According to HSE03, hexagonal Li1 Y3 (P63/mmc, hexagonal) (remark: doubtful: the cell and its end members may not have kept one structure) has an energy of mixing from Li and Y in the P63/mmc structure of 199.8 meV/atom.